Calculated properties

r²SCAN run on Rb2ZrSiO5 (No. 62) finished: electron effective mass = 1.40 m_e
r²SCAN+U run on α-FeMoO4 (No. 12) finished: electron effective mass = 6.40 m_e
r²SCAN+rVV10 run on Cd3(C4O4)2(OH)2 (No. 12) finished: electron effective mass = 0.60 m_e
r²SCAN run on SrScCmO4 (No. 36) finished: electron effective mass = 1.10 m_e
r²SCAN+U run on NaIn2MoF8 (No. 12) finished: electron effective mass = 1.00 m_e
r²SCAN+U run on ZnFeGe2O6 (No. 14) finished: electron effective mass = 0.34 m_e
r²SCAN+rVV10 run on K3Sc2CrSe6 (No. 12) finished: electron effective mass = 3.50 m_e
r²SCAN run on Ba2SrNpO6 (No. 14) finished: electron effective mass = 39.00 m_e
r²SCAN run on GaF3 (No. 63) finished: electron effective mass = 0.52 m_e
r²SCAN+rVV10 run on BaGa2Te4 (No. 125) finished: electron effective mass = 0.25 m_e
r²SCAN+rVV10 run on BaGeSe3 (No. 12) finished: electron effective mass = 0.77 m_e
r²SCAN+rVV10 run on NaPdH2F8 (No. 2) finished: electron effective mass = 7.90 m_e
r²SCAN run on Na3Sc2V3O12 garnet finished: electron effective mass = 2.50 m_e
r²SCAN+U+rVV10 run on RbNiRuBr6 (No. 149) finished: electron effective mass = 24.00 m_e
r²SCAN+rVV10 run on K2CuBr3 (No. 62) finished: electron effective mass = 0.36 m_e
r²SCAN run on Na4SnO4 (No. 63) finished: electron effective mass = 0.41 m_e